First-principles data

Crystal & Space group & System & experiment & Theory & Result \\
\hline
silicon(IV) oxide (SiO2) & Ibam, No. 72 & vanadium substitutional on silicon (site 2 of 2), substituted fraction x = 1/12 & - & PBEsol & substitutional energy 2.38 eV \\
aluminium nitride (AlN) & P42/mnm, No. 136 & (110) surface plane, slab thickness = 5.6 Å & AlN (P63mc): ionisation energy = 9.5 eV (air-exposed epitaxial film, unchanged after sputter and anneal, synchrotron ARUPS) & HSE12s & ionization potential (IP) 6.84 eV \\